Simulation summary

- CdBeS2 (Pna2_1): r2SCAN, for one domain at 0 K size of the longitudinal piezoelectric coefficient d along c 2.9 pC/N
- In2AlN3 (Cmc2_1): PBEsol, for one domain at 0 K size of the longitudinal piezoelectric coefficient d along c 7.6 pC/N
- orthorhombic MgGeN2: PBEsol, for one domain at 0 K size of the longitudinal piezoelectric coefficient d along c 6.9 pC/N
- Ca3VO6 (Cmc2_1): r2SCAN, for one domain at 0 K size of the longitudinal piezoelectric coefficient d along c 0.0 pC/N
- ordered Cd0.2Zn0.8O (Cmc2_1): r2SCAN, for one domain at 0 K size of the longitudinal piezoelectric coefficient d along c 17.6 pC/N
- brownmillerite-type Sr2In2O5: r2SCAN, for one domain at 0 K size of the longitudinal piezoelectric coefficient d along c 9.4 pC/N
- Mg2GaSbO6 (R3): r2SCAN, for one domain at 0 K size of the longitudinal piezoelectric coefficient d along c 0.0 pC/N
- Sc2SnO5 (Amm2): r2SCAN, for one domain at 0 K size of the longitudinal piezoelectric coefficient d along c 0.5 pC/N